First-principles data

According to GGA-PBE, P substituting for C (site 3 of 3) in Ti8C5 [R-3m] (20% P) has a density of electronic states g(E) within roughly 0.4 eV on either side of the Fermi level of 0.513 states/eV per atom.